Computed values

w-Al₀.₆₇Sc₀.₃₃N(0001) capacitor (Al(111) electrodes, shorted, V = 0), 8 cation planes thick, ordered alloy with zigzag chains of the rarer cation, fcc Al strained to fit the film, abrupt single-domain model, with 1/3 N added for each outermost cation at its top interface, polarized away from the top interface; LDA on r2SCAN+rVV10 geometries (remark: not checked against measurements; an electrode reconstructed; an electrode reconstructed in the reference capacitor; includes any change in the interface's reconstruction); energy of the N-enriched interface relative to the stoichiometric one (N₂ reservoir at 0 K, no corrections): -2.88 eV per N added
w-Al₀.₆₇Sc₀.₃₃N(0001) capacitor (Pt(111) electrodes, shorted, V = 0), 8 cation planes thick, ordered alloy with zigzag chains of the rarer cation, fcc Pt strained to fit the film, single domain, with 1 N added for each outermost cation at its top interface, polarized toward the top interface; PBEsol with a finer k-mesh on r2SCAN+rVV10 geometries (remark: not checked against measurements; includes any change in the interface's reconstruction); energy of the N-enriched interface relative to the stoichiometric one (N₂ reservoir at 0 K, no corrections): 0.59 eV per N added
a shorted capacitor of wurtzite Al0.67Sc0.33N (0001) between Ti-ended TiN(111) electrodes, 8 cation planes thick, ordered alloy with zigzag chains of the rarer cation, rock-salt TiN strained to fit the film, abrupt single-domain model, with 2/3 N added for each outermost cation at its top interface, polarized away from the top interface; r2SCAN+rVV10 (remark: not checked against measurements; the electrode is strained by up to 5.6%; an electrode reconstructed; includes any change in the interface's reconstruction); energy of the N-enriched interface relative to the stoichiometric one (N₂ reservoir at 0 K, no corrections): -1.37 eV per N added
w-Al₀.₆₇Sc₀.₃₃N(0001) capacitor (Mo(110) electrodes, shorted, V = 0), 8 cation planes thick, ordered alloy with zigzag chains of the rarer cation, bcc Mo strained to fit the film, abrupt single-domain model, with 1 N added for each outermost cation at its top interface, polarized away from the top interface; PBEsol on r2SCAN+rVV10 geometries (remark: not checked against measurements; an electrode reconstructed; includes any change in the interface's reconstruction); energy of the N-enriched interface relative to the stoichiometric one (N₂ reservoir at 0 K, no corrections): -0.71 eV per N added
a shorted capacitor of polar (Pca21) Hf0.5Zr0.5O2 (001) between W(110) electrodes, 8 cation planes thick, ordered alloy, bcc W strained to fit the film, abrupt single-domain model, polarization counted from cubic fluorite, with 1/2 N added for each outermost cation at its top interface, polarized toward the top interface; RPBE on r2SCAN+rVV10 geometries (remark: not checked against measurements; includes any change in the interface's reconstruction); energy of the N-enriched interface relative to the stoichiometric one (N₂ reservoir at 0 K, no corrections): -1.43 eV per N added
shorted FeCAP made of (001)-oriented Pca21 Hf₀.₅Zr₀.₅O₂ and (111)-oriented, titanium-terminated TiN electrodes, abrupt-interface monodomain model, ordered alloy 8 cation planes thick, TiN (rock salt) epitaxially strained to the film, P vs. cubic fluorite, added N coverage of 1/2 per outermost cation at the upper interface, P toward the lower interface; PBEsol on r2SCAN+rVV10 geometries (remark: not checked against measurements; the film became distorted at an interface; the reference film became distorted at an interface; includes any change in the interface's reconstruction); energy of the N-enriched interface relative to the stoichiometric one (N₂ reservoir at 0 K, no corrections): -3.50 eV per N added